{"formula": "BaF8Mo2", "sg": "Immm, no. 71", "xc": "HSE06 hybrid DFT", "remark": "not the ground state", "calculated widest gap near the Fermi level [eV]": 3.469, "calculated gap between filled and empty levels [eV]": 3.469, "largest spin moment on one atom [μB]": 1.936}